Computed values

At the PET-OMat-S+D3(BJ) (machine-learned potential) level, ordered In₀.₇₅Ga₀.₂₅As in Amm2 shows an energy of mixing ΔE_mix (reference states: InAs and GaAs, both in space group P42/mnm) of 14.49 meV per atom.
According to DFT (PBEsol), InGaAs2 in Cmmm has an energy of mixing ΔE_mix (reference states: InAs and GaAs, both in space group P42/mnm) of 12.29 meV per atom.